Calculated properties

PBEsol+SOC run on Gd1 O1 Sb1 Ta1 (space group P4/nmm) finished: theoretical band gap = 0.00 eV